{"compound": "isolated system of one neutral beryllium atom and one neutral nitrogen atom", "system": "lowest electronic state found, relative to the separate atoms", "method": "scalar-relativistic MP2", "remark": "not checked against measurements", "interaction potential at an internuclear distance of 1.2 Å [eV]": 0.139, "interaction potential at an internuclear distance of 1.3 Å [eV]": -0.629}
{"compound": "monoclinic HfO2", "space_group": "P21/c", "system": "Zr on Hf's site next to interstitial O, charge +2, C1 symmetry", "method": "HSE06 at r2SCAN's lattice", "average O–O bond length over 2 bonds to the defect O [Å]": 1.434}
{"compound": "D022 HfGa3", "space_group": "I4/mmm", "system": "r2SCAN structure", "method": "PBEsol + Boltzmann transport with a constant mean free path", "remark": "not checked against measurements", "transverse orbital magnetoresistance Δρ/ρ at Bλ = 100 T nm (averaged over three axes) [%]": 0.67, "transverse orbital magnetoresistance Δρ/ρ at Bλ = 1000 T nm (averaged over three axes) [%]": 26, "ordinary (orbital) longitudinal magnetoresistance averaged over three axes at a field–mean-free-path product of 100 T nm [%]": 0.32, "ordinary (orbital) longitudinal magnetoresistance averaged over three axes at a field–mean-free-path product of 1000 T nm [%]": 10}
{"compound": "amorphous InGaZnO4", "system": "O atom (bonded to 1 Ga and 2 Zn; 3.95 Å from the defect) at an O vacancy holding one H (charge -1; as H on metal; the missing O was bonded to 1 In, 1 Ga and 2 Zn; nearest metals Zn at 1.9 Å, Zn at 2.1 Å, In at 2.7 Å, Ga at 2.7 Å and Zn at 3.1 Å)", "method": "LAK on r2SCAN geometries", "remark": "such values missed their lab check; a learned potential made the glass; metals trap two of the electrons, and in HSE06 such forms are almost never as stable as charge +1", "C_Q(¹⁷O) [MHz]": 5.54}
{"compound": "Q³ α-cristobalite SiO2(101) surface (4.9 SiOH nm⁻²)", "system": "band of the O-H stretch of OH bonded to Si (4 modes per cell), 1.6 nm² cell", "method": "r2SCAN+rVV10", "bond length averaged over the stretching bonds [Å]": 0.964, "axial component of the bond's Cartesian interatomic force constant [eV/Å²]": 48.8}
{"compound": "adsorbed CCHCHC on Mo(110)", "method": "rev-vdW-DF2", "remark": "this method missed its lab check", "formation energy (reference species: CH4(g), H2(g)) [eV]": 2.98}
{"compound": "gas-phase dissociation InH2(NMe2) → InH(NMe2) + H", "method": "PBE0-D3(BJ)//ωB97X-D3(BJ)", "remark": "not checked against measurements", "energy required to break the bond at T = 0 K [eV]": 2.93}
{"compound": "gas-phase dissociative ionization e⁻ + MoCl(PMe3) → MoCl⁺ + PMe3 + 2 e⁻", "method": "B2GP-PLYP-D3(BJ)//ωB97X-D3(BJ)", "remark": "not checked against measurements", "reaction threshold energy from thermochemistry at 0 K [eV]": 9.82}
{"compound": "N-covered TaSi2(10-12) surface with Si termination (atomic N adlayer)", "system": "1.53 nm² cell", "method": "RPBE//rev-vdW-DF2", "remark": "not checked against measurements; the surface itself rearranges", "integral formation energy per adsorbate at 3.9 nm⁻², referred to gaseous N2 [eV]": -0.66, "integral formation energy per adsorbate at 5.9 nm⁻², referred to gaseous N2 [eV]": -0.53, "integral formation energy per adsorbate at 7.9 nm⁻², referred to gaseous N2 [eV]": -0.52, "integral formation energy per adsorbate at 9.8 nm⁻², referred to gaseous N2 [eV]": -0.48, "integral formation energy per adsorbate at 15.7 nm⁻², referred to gaseous N2 [eV]": -0.33}
{"compound": "one Nb atom on free-standing monolayer h-BN with a four-atom hole (one B and its three neighbours)", "method": "r2SCAN+rVV10", "remark": "not checked against measurements; the atom falls into the opening, which then holds it; leaving the opening costs more", "penetration barrier through the sheet from the landing site [eV]": 0.00}
{"compound": "the gas-phase dissociation GeMe3(OCH2CF3) → GeMe3 + OCH2CF3", "method": "r2SCAN-D4//ωB97X-D3(BJ)", "remark": "not checked against measurements", "energy required to break the bond at T = 0 K [eV]": 3.93}
{"compound": "the reaction cyclo[CCH(O)CH2CH2CCHCH2CH]* → CCHCH2CHCCH2CH2CHO* on Ir(111)", "method": "RPBE//rev-vdW-DF2", "Ea from the adsorbed reactant [eV]": 0.87}
{"compound": "Ce-alloyed polar Pca2₁ HfO2 with Ce on 6.25% of cation sites", "system": "clamped to the polar phase's (111) plane at -3% biaxial strain, in its own lowest orientation, one quasi-random Hf30Ce2O64 cell", "method": "HSE06 on r2SCAN+rVV10 geometries", "remark": "not checked against measurements", "relative energy with respect to the ferroelectric Pca2_1 film [meV per formula unit]": -0.9}
{"compound": "N on O's site in amorphous In-Ga oxide (In:Ga = 3:1)", "system": "at an O site originally bonded to In at 2.14 Å, In at 2.19 Å, In at 2.28 Å", "method": "HISS", "remark": "a learned potential made the glass; not checked against measurements, and a related check on crystals missed; one site in one model", "energy of reaction of ½N2 with the oxygen vacancy of charge 0 to give a filled site of charge -1 (Fermi level at the bottom of the conduction band, negative if energetically favourable) [eV]": 0.41, "energy of reaction of ½N2 with the oxygen vacancy of charge +2 to give a filled site of charge -1 (Fermi level at the bottom of the conduction band, negative if energetically favourable) [eV]": 0.10}
{"compound": "dissociative electron ionisation of an isolated GaHF molecule into GaF⁺, atomic hydrogen and 2 outgoing electrons", "method": "r2SCAN-D4//ωB97X-D3(BJ)", "remark": "not checked against measurements", "reaction threshold energy from thermochemistry at 0 K [eV]": 11.49}
{"compound": "5-layer stack of WSe2 in AbA BcB CbC BaB AcA stacking", "system": "sites lettered from the bottom, anions in capitals", "method": "r2SCAN+rVV10", "remark": "not checked against measurements", "avg. ESP at layer 2 atoms minus avg. ESP at layer 1 atoms (bottom-up numbering) [mV]": -39.4, "number of electrons transferred per unit area from layer 1 to layer 2 above it [×10¹² cm⁻²]": 1.34, "avg. ESP at layer 3 atoms minus avg. ESP at layer 2 atoms (bottom-up numbering) [mV]": -0.9, "number of electrons transferred per unit area from layer 2 to layer 3 above it [×10¹² cm⁻²]": -0.03, "avg. ESP at layer 4 atoms minus avg. ESP at layer 3 atoms (bottom-up numbering) [mV]": -48.3, "number of electrons transferred per unit area from layer 3 to layer 4 above it [×10¹² cm⁻²]": 1.45}
{"compound": "3R-MoS2", "space_group": "R3m", "system": "La_{Mo} defect", "method": "DD-RSH-CAM", "minimum La–S interatomic distance in charge state 0 [Å]": 2.69, "La off-site displacement, q = 0 [Å]": 0.30, "minimum La–S interatomic distance in charge state -1 [Å]": 2.69, "La off-site displacement, q = -1 [Å]": 0.01, "minimum La–S interatomic distance in charge state -2 [Å]": 2.69, "La off-site displacement, q = -2 [Å]": 0.03}
{"compound": "clean (010)-oriented NiSi surface (Pnma convention, b shorter than a and c)", "system": "surface Ni atom (bonded to 4 Si, and to C and Ga of the adsorbate; 0.5 Å above the adsorbate-free surface's top heavy atom) beside intact adsorbed GaMe3, coverage 0.89 per nm²", "method": "RPBE ΔSCF on r2SCAN+rVV10 geometries", "remark": "its lab check passed, but had no case like this; the thin slab distorts; the surface is metastable, as it has a lower form; its calibration, in a metal, may not carry over; at best metastable, as a reacted form is lower", "Ni 2p3/2 binding energy (referenced to the Fermi level, calibrated to one measured line) [eV]": 853.01}
{"compound": "In-Ga-O in the amorphous phase (In:Ga at. ratio 2:1)", "system": "O atom (bonded to 3 In and 1 Ga; 2.59 Å from the defect) at interstitial H (charge -1; as a hydroxyl; nearest metals Ga at 2.4 Å, In at 2.6 Å, In at 2.6 Å, Ga at 2.8 Å and In at 2.9 Å)", "method": "r2SCAN", "remark": "such values missed their lab check; a learned potential made the glass; metals trap two of the electrons, and in HSE06 such forms are almost never as stable as charge +1", "C_Q(¹⁷O) [MHz]": 3.69, "EFG tensor asymmetry": 0.85}
{"compound": "OZn", "system": "V_{O}–V_{O}, charge +2, atom: O with 4 Zn at 1.89 to 2.03 Å, 3.2 Å from the defect", "method": "r2SCAN", "remark": "the vacancy's electrons may be shared out unevenly", "net Bader charge on O in the ground state [e]": -1.25, "shift in the QTAIM atomic charge of O from its value in the defect-free crystal [e]": 0.02}
{"compound": "surface reaction RhF_ad → Rh_ad + F_ad on N/Rh(111) (N precoverage 6.0 atoms nm⁻²)", "system": "1.01 nm² cell", "method": "rev-vdW-DF2", "remark": "this method missed its lab check on clean surfaces' barriers; the layer has a lower arrangement that the search missed", "Ea from the adsorbed reactant [eV]": 0.81, "transition-state energy relative to the separately adsorbed products [eV]": 0.42, "transition-state destabilisation relative to the clean surface, both energies referenced to the gas (positive = less stable) [eV]": 0.07}
{"compound": "an isolated pair of neutral Ga and Br atoms", "system": "lowest electronic state found, relative to the separate atoms", "method": "scalar-relativistic ωB97M-V", "remark": "not checked against measurements", "interaction potential at an internuclear distance of 0.6 Å [eV]": 974.8, "interaction potential at an internuclear distance of 0.7 Å [eV]": 555.6, "interaction potential at an internuclear distance of 0.8 Å [eV]": 315.0, "interaction potential at an internuclear distance of 0.9 Å [eV]": 187.6, "interaction potential at an internuclear distance of 1 Å [eV]": 116.5, "interaction potential at an internuclear distance of 1.1 Å [eV]": 74.18}
{"compound": "gaseous SH(NMe2)", "system": "name: (dimethylamido)hydridosulfur", "method": "binary-encounter-Bethe (BEB) theory on Hartree-Fock orbitals with an ωB97M-V threshold", "remark": "not checked against measurements", "total electron-impact ionization cross section at the peak [Å²]": 11.5, "electron energy E_max at peak ionization cross section [eV]": 72}
{"compound": "clean TiN(100) slab", "system": "surface Ti atom (bonded to 5 N, and to F of the adsorbate; 0.1 Å above the adsorbate-free surface's top heavy atom; one of 2 alike) beside reacted F2 (split into 2 × F (on Ti)), coverage 0.86 per nm²", "method": "PBEsol ΔSCF on r2SCAN+rVV10 geometries", "remark": "its lab check passed, but had no case like this; its calibration, in a metal, may not carry over; other products may be lower", "Ti 2p3/2 binding energy (referenced to the Fermi level, calibrated to one measured line) [eV]": 455.54}
{"compound": "wurtzite GaN with Mg on 4.17% of the cation sites and Sn on 4.17% of the cation sites", "system": "stress-free, one quasi-random Ga44Mg2Sn2N48 cell", "method": "r2SCAN+rVV10", "effective coordination number of N": 4.0, "average bond length of N [Å]": 1.953}
{"compound": "the gas-phase reaction MoHF3 → MoF2 + HF", "method": "transition-state theory on ωB97M(2)//PBE0-D3(BJ)", "remark": "not checked against measurements; the products need a change of spin", "base-10 logarithm of the high-pressure limiting rate constant (in s⁻¹) at 200 °C": -16.8, "base-10 logarithm of the high-pressure limiting rate constant (in s⁻¹) at 300 °C": -11.4, "base-10 logarithm of the high-pressure limiting rate constant (in s⁻¹) at 400 °C": -7.6}
{"compound": "α-Al2O3", "space_group": "R-3c", "system": "C on Al's site next to N on O's site, charge 0, C1 symmetry, local vibrational mode: the 3rd highest of 3", "method": "r2SCAN", "fractional contribution of the defect's nitrogen atom to the kinetic energy of the mode": 0.30, "fractional contribution to the mode's kinetic energy from the larger contributor of 2 oxygen atoms 1.36 Å from the defect's carbon": 0.27, "fractional contribution to the mode's kinetic energy from the smaller contributor of 2 oxygen atoms 1.36 Å from the defect's carbon": 0.26, "fractional contribution of the defect's carbon atom to the kinetic energy of the mode": 0.11, "angle between the c axis and the displacement of the defect N atom [°]": 83}
{"compound": "β-N4Si3", "system": "Ta_{i} defect, charge 0, spin 1/2, about S6 symmetry, nucleus: N with 3 Si at 1.72 to 1.74 Å, 3.34 Å from the atom with the most spin, mean of 6 alike", "method": "PBEsol on HSE06 geometries", "isotropic hyperfine parameter A_iso of ¹⁴N [MHz]": 2.95, "b(¹⁴N) in A∥ = a + 2b [MHz]": 0.57, "quadrupolar coupling constant CQ for nitrogen-14 [MHz]": -2.15, "atomic spin population (Voronoi partitioning) [electrons]": 0.022}
{"compound": "one B atom on free-standing monolayer h-BN with a divacancy", "system": "at the transition state for passing through", "method": "r2SCAN+rVV10", "remark": "changing places with one of the sheet's atoms may be far easier", "distance d from the membrane midplane [Å]": 0.24, "net Bader charge of boron [e]": 1.55, "magnetic moment in the PAW sphere of B [μB]": 0.15, "smallest separation between the guest boron and any nitrogen atom of the host sheet [Å]": 1.44, "maximum atomic displacement in the sheet [Å]": 0.38, "membrane deformation energy [eV]": 1.10}
{"compound": "Ru(10-15) slab with a CO adsorbate layer", "system": "1.35 nm² cell", "method": "rev-vdW-DF2", "remark": "the surface itself rearranges; a forced packing, past saturation", "mean adsorption energy per adsorbate at 18.5 per nm² (negative values mean binding) [eV]": -1.13}
{"compound": "one V atom on a free-standing pristine PtSe2 monolayer with the octahedral 1T structure", "system": "at the transition state for passing through", "method": "r2SCAN+rVV10", "vertical distance from the sheet midplane [Å]": 1.89, "net Bader charge of V [e]": 1.16, "Hirshfeld atomic spin moment, V [Bohr magnetons]": 2.68, "net spin magnetization [Bohr magnetons]": 3, "shortest V–Se interatomic distance [Å]": 2.33, "shortest V–Pt interatomic distance [Å]": 2.47}
{"compound": "H-terminated Si(111) (one H per surface Si atom)", "system": "ordered monolayer of the alkyne C6H10 (Si-H* + R-C≡CH → Si-CH=CHR*, R = butyl), 5.21 molecules per nm², 2 per cell", "method": "rev-vdW-DF2", "N_gauche in the tails [per cell]": 0, "average number of molecule–surface bonds [per molecule]": 1, "mean bonding distance between carbon in the molecule and silicon in the surface [Å]": 1.88}